elementary step SiO* → O* + Si* on C54-TiSi₂(111) with Si termination / RPBE//rev-vdW-DF2 (remark: not checked against measurements; the surface itself rearranges) / reaction energy (each species adsorbed separately): -0.14 eV
the reaction SiO* → O* + Si* on Mo(110) precovered with 10.7 O per nm², 1.12 nm² cell / RPBE//rev-vdW-DF2 (remark: not checked against measurements; the layer has a lower arrangement that the search missed) / reaction energy (each species adsorbed separately): -0.38 eV
silicon-I, S_Si–Sn_Si, M_tot = 1 μ_B at q = +1, M_tot = 0 μ_B at q = 0 / HISS (remark: such barriers missed their lab check, and real ones can be far lower) / Marcus capture barrier (electron capture at charge +1): 0.38 eV
HfCl₄ on the hydrogen-terminated diamond (111) surface (one H per top-layer C atom), not dissociated, surface concentration 1.14E14 cm-2 / ωB97M-V//r2SCAN+rVV10 (remark: not checked against measurements) / adsorption energy (negative if bound): -0.48 eV
P42/nmc-phase HfO₂ whose cation sites are 3.12% Ba and whose O sites are 1.56% vacant, the vacancies compensating the dopant, Hf₃₁BaO₆₃ SQS supercell, one configuration, matched to the polar phase's (111) plane at -3% biaxial strain, own lowest-energy orientation / r2SCAN+rVV10 (remark: not checked against measurements; the tetragonal cell is distorted, and is tetragonal only on average) / mean optical permittivity: 4.71
P6₃mc phase of GaN with 2.08% of its gallium atoms replaced by silicon (9.2×10²⁰ cm⁻³), neutral dopants on a regular lattice, r2SCAN cell of the dopant-free crystal, SOC off / HSE06 on r2SCAN geometries (remark: not checked against measurements) / number of free electrons per dopant: 1 / computed band gap of the undoped host: 3.197 eV
short-circuited capacitor of tetragonal P42/nmc HfO₂(100) with Si-terminated CoSi₂(001) electrodes, 8 cation planes thick, clamped to the polar phase's lattice, pseudocubic indices, fourfold axis in the plane along the polar phase's long axis, fluorite-type CoSi2 strained to fit the film, abrupt single-domain model / LDA on r2SCAN+rVV10 geometries (remark: the same calculation in HSE06 missed its lab check; the electrode is strained by up to 5.6%; the film's middle turned polar) / electron barrier (mean of both interfaces): 1.57 eV / hole barrier (mean of both interfaces): 2.68 eV
dissociation of adsorbed BC into adsorbed B and C on the Si-terminated (111) surface of NiSi₂ / harmonic transition-state theory on RPBE//rev-vdW-DF2 / log10 of the forward rate constant in s⁻¹ (200 °C): -8.6 / log10 of the forward rate constant in s⁻¹ (300 °C): -4.8 / log10 of the forward rate constant in s⁻¹ (400 °C): -2.2
amorphous HfO₂ with 6.7 OH per 100 Å² of surface, (cyclopentadienyl)tris(dimethylamido)hafnium adsorbed on a full inhibitor layer of iodoethane (bound by EtI → C2H5* + I*; 1.7 per nm²), less one molecule per cell,, at a gas pressure of 10 Pa, in a 1.19 nm² simulation cell / transition-state theory on optB88-vdW//r2SCAN+rVV10 (remark: not checked against measurements; one patch of a glass that a learned potential made; with estimated vibrations) / log10 of the equilibrium fractional coverage by the intact molecule, ignoring reactions (250 °C): -1.2
unpassivated clean GaN(101̄0) surface, reaction AsH3(g) → AsH2* + H* (dissociative adsorption; AsH2 goes to the Ga atom and H to the N atom) at two bonded surface atoms (bare Ga and bare N), 1.32 nm² slab cell / rev-vdW-DF2//r2SCAN+rVV10 (remark: not checked against measurements) / adsorption energy before reaction (negative if bound): -0.73 eV / reaction energy (from the separated reactants to the product): -2.36 eV
Sr-doped monoclinic Hf₀.₇₅Zr₀.₂₅O₂ (P21/c) with Sr on 6.25% of cation sites and charge-compensating vacancies on 3.12% of O sites, zero external stress, random alloy modelled by one Hf₂₃Zr₇Sr₂O₆₂ SQS / r2SCAN+rVV10 / mean Born effective charge of Sr: 2.66 e / mean Born effective charge of Hf: 5.10 e / mean Born effective charge of Zr: 5.16 e / mean Born effective charge of O: -2.56 e
c-Ge (Fd-3m) at a substitutional As doping level of 2.0×10²⁰ cm⁻³ (atomic fraction 0.463%), neutral dopants on a regular lattice, r2SCAN cell of the dopant-free crystal, SOC off, L valley used for the CBM / LAK on r2SCAN geometries (remark: not checked against measurements; the sampled k-points may miss some valleys) / Fermi level above the conduction band edge: 0.178 eV
initially clean RuAl(110) after adsorption of 8.0 O atoms per nm², reaction 1/2 O2(g) → O(surface), lateral cell area of 1.00 nm² / RPBE//r2SCAN+rVV10 (remark: r2SCAN+rVV10 missed its lab check; a rebuilt layer, which a real surface needn't reach; r2SCAN+rVV10's magnetism here may be an artefact) / mean reaction energy (from zero up to this coverage): -3.13 eV / mean reaction energy (from 4.0 per nm² up to this coverage): -3.64 eV
C_O defect in a Mo(110)/m-HfO₂(010)/Mo(110) MIM structure with 5.6 additional O atoms per nm², in m-HfO₂, 10.0 Å from the outermost atomic plane of the electrode at interface 1, coordinated by 3 Hf, 9.4×10¹³ cm⁻² / LAK (remark: one site in one model) / charge state at the electrode's Fermi level: -2 e / number of Bader electrons that the electrode gains from the defect: -0.79 / Bader charge of the C atom: -1.88 e
adsorbed HCOOH on bare amorphous InGaZnO₄, not dissociated, surface concentration 0.86E14 cm-2 / rev-vdW-DF2//r2SCAN+rVV10 (remark: not checked against measurements; one small patch, and a learned potential made the glass; at best metastable, as a reacted form is lower in r2SCAN+rVV10) / adsorption energy (negative if bound): -1.29 eV
aqueous reaction between the HF₂⁻ anion and Si(OH)₃-CH₂SiH₃ (a cluster analogue of SiC or SiCO) that breaks the Si–C linkage, associative attack at 1 molar etchant, with 4 more water molecules included explicitly / ωB97M-V/SMD//B3LYP-D4 (remark: this method missed its lab check; the change with temperature is unreliable) / Gibbs energy barrier at 80 °C (largest rise from the reactants or any minimum reached first): 153.8 kJ/mol / log10 of the Eyring rate per bond in s⁻¹ (80 °C, 1 mol/L of etchant): -9.9